DFT results

CdSnAsSb (Cc) was studied in PET-MAD-S 1.6+D3(BJ) (machine-learned potential) (remark: without LO-TO splitting), where its highest Γ-point phonon frequency equals 219 cm^-1.

Within MS-B86bl, Al substituting for B in YRh4B4 (P42/nmc) (1 in 16) (remark: doubtful: it includes the strain energy of another functional's geometry) is found to have a substitution energy of -0.23 eV.

A substitutional Ga impurity at the Bi site (site 2 of 2) in SrBi₂O₄ (C2/m) (1/8 substitution) was studied in hybrid DFT (HSE06), where its computed maximum bandgap in the neighbourhood of the Fermi energy equals 3.889 eV and its computed energy gap between occupied and unoccupied states equals 3.889 eV.

The (001) surface plane of Ca₂FeN₂ (C2/m) (film 16.9 angstroms in thickness) was studied in DFT-PBEsol (remark: not the ground state), where its average distance from each atom to its closest neighbor equals 2.008 angstrom, its height difference between the highest and lowest nuclei in the film equals 15.53 angstrom and its minimum interatomic distance equals 1.738 angstrom.

Within DFT (LDA), the (112̄0) surface plane of AgCu₃Al₃ (R3m) (film 4.1 angstroms in thickness) (remark: doubtful: it includes the strain energy of another functional's geometry) is found to have a surface energy of 1.37 J/m^2.

A substitutional B impurity at the Ga site (site 5 of 5) in Ga₇AlP₆As₂ (Cmm2) (14.3% B doping) was studied in M08-HX, where its computed maximum bandgap in the neighbourhood of the Fermi energy equals 3.540 eV and its computed energy gap between occupied and unoccupied states equals 3.540 eV.

Within hybrid DFT (HSE06), the (111) surface plane of Ca₂RuH₆ (Fm3̄m) (film 8.2 angstroms in thickness) is found to have a surface energy of 0.55 J/m^2.

A nanosheet of ordered MoSe₁.₅Te₀.₅ (Pm) (1 monolayer) was studied in DFT (LDA), where its average DOS within approximately ±0.2 eV of the Fermi level equals 0.195 states/eV per atom.

Al2Ga3NP4 (C2) was studied in hybrid DFT (HSE06), where its D_calc equals 3.700 g cm⁻³, its average distance from each atom to its closest neighbor equals 2.150 angstrom, its lattice parameter a equals 11.71 angstrom, its lattice parameter b equals 5.246 angstrom, its c lattice constant equals 8.274 angstrom and its interaxial angle β in the conventional cell equals 134.9 °.

Within DFT (LDA), the (110) surface of ScNi2Ga (Fm-3m) (10.5 Å film) is found to have an average DOS within approximately ±0.2 eV of the Fermi level of 0.684 states/eV per atom.

The (010) surface of BaAg2HfSe4 (I222) (11.4 Å film) was studied in hybrid DFT (HSE06), where its surface energy equals 0.13 J/m^2.

Within r²SCAN+D3(BJ), the (110) surface plane of Heusler TiPd₂Sn (film 4.5 angstroms in thickness) is found to have an average DOS within approximately ±0.2 eV of the Fermi level of 0.935 states/eV per atom.

Within r²SCAN+SOC, the (100) surface plane of WTiSiGe₃ (C2) (film 4.2 angstroms in thickness) is found to have an average DOS within approximately ±0.2 eV of the Fermi level of 0.501 states/eV per atom.

Within AM05, Ag substituting for Au (next to 2 Au, 2 In and 6 Ni) in Ni2Au2In (C2/c) (1 in 12) (remark: doubtful: it includes the strain energy of another functional's geometry) is found to have a substitution energy of 0.31 eV.

Within HISS, the (010) surface of Y6BiSe5 (C2/m) (6.1 Å film) (remark: doubtful: it includes the strain energy of another functional's geometry) is found to have a surface energy of 0.93 J/m^2.

Within HSE12s, neutral antisite La on the In sublattice (12-fold site) in LaAuIn₅ (P4/mmm) (28-atom host supercell) is found to have an average DOS within approximately ±0.4 eV of the Fermi level of 0.370 states/eV per atom.

A substitutional In impurity at the Zn site in BaLaAu₂Zn₂ (P3̄m1) (1/8 substitution) was studied in r²SCAN+SOC, where its average DOS within approximately ±0.4 eV of the Fermi level equals 0.681 states/eV per atom.

WIr₃Co₂ (C2/m) was studied in SevenNet-l3i5 (machine-learned potential), where its ΔEf equals -0.06 eV atom⁻¹.

The (010) surface plane of ErSeO₃Cl (Pnma) (film 6.9 angstroms in thickness) was studied in HSEsol, where its electron affinity (EA) equals 3.05 eV.

Within hybrid DFT (HSE06), a substitutional O impurity at the N site (site 8 of 8) in ScIn₃Ga₄N₈ (Pm) (1/16 substitution) (remark: doubtful: it includes the strain energy of another functional's geometry) is found to have a substitution energy of -1.32 eV.

Within hybrid DFT (HSE06), AuAlSeS (Cm) is found to have a compression modulus of 76 GPa.

Within DFT (LDA), the (101̄1) surface plane of Co₃Sn₄ (R3̄m) (film 10.3 angstroms in thickness) (remark: doubtful: it includes the strain energy of another functional's geometry) is found to have a surface energy of 1.32 J/m^2.

A neutral vacant Pd site (site 5 of 5) in La₃TiPd₁₂ (P4/mmm) (32-atom host supercell) was studied in vdW-DF2, where its average DOS within approximately ±0.4 eV of the Fermi level equals 0.301 states/eV per atom.

Within r²SCAN+rVV10, a substitutional Te impurity at the Se site (site 1 of 2) in ordered PbS₀.₆₂₅Se₀.₃₇₅ (P2/m) (1/6 substitution) (remark: doubtful: it includes the strain energy of another functional's geometry) is found to have a substitution energy of 0.62 eV.

A neutral vacant S site (site 1 of 3) in Pb₇S₅Se₂ (I4/mmm) (28-atom host supercell) was studied in DFT-PBEsol, where its average outward displacement of the defect's nearest neighbors equals -0.106 angstrom and its maximum displacement of a host atom from its unrelaxed position equals 0.598 angstrom.

A neutral vacant Ga site (site 2 of 3) in InGa₆P₇ (P1) (28-atom host supercell) was studied in r²SCAN+D4 (remark: doubtful: the moment doesn't fit the electron count, so bands are partly filled on this k-mesh), where its net spin magnetic moment per cell equals 1.665 Bohr magnetons and its highest spin moment of any atom equals 0.383 Bohr magnetons.

Within WC, a (10-10) film of Sr3PdSn3Bi2 (about 14 Å thick (on the ordered crystal's own axes), with Ba for the outermost Sr) is found to have a work function Φ of 2.60 eV.

Within DFT-PBEsol, the (100) surface plane of LaRu₂Ge₂ (I4/mmm) (film 6.4 angstroms in thickness) is found to have an average DOS within approximately ±0.2 eV of the Fermi level of 0.745 states/eV per atom.

Sr₆MgAg (I4/mmm) was studied in MACE-MPA-0 (machine-learned potential), where its C44 equals 11.37 GPa, its Poisson's ratio from the Hill-averaged bulk and shear moduli equals 0.265, its polycrystalline longitudinal sound velocity equals 2.927 km s⁻¹, its isotropic aggregate VS equals 1.655 km s⁻¹ and its Debye temperature (elastic) equals 154.7 K.

A neutral Nb vacancy (site 6 of 6) in Nb4AsP3 (Pmm2) (32-atom cell, from the pure elements) was studied in optB88-vdW (remark: doubtful: it includes the strain energy of another functional's geometry), where its formation energy equals 4.12 eV.

The (001) surface plane of NbNi₂ (I4/mmm) (film 3.9 angstroms in thickness) was studied in WC, where its average DOS within approximately ±0.2 eV of the Fermi level equals 1.518 states/eV per atom.

Within DFT-PBEsol, Sn substituting for Hf in HfB2 (P-3m1) (1 in 18) is found to have a substitution energy of 7.03 eV.